Calculated properties

Within r²SCAN, Ca4SiBi (space group C2/c) is found to have an energy of formation of -0.65 eV/atom.